First-principles data

r²SCAN gives the rearranged defect that replaces one Al with Cl in AuAl in P21/m (cell with β = 92°) (remark: another form has nearly the same energy) a distance of the Cl defect from the nearest ideal Au lattice position of 0.99 Å.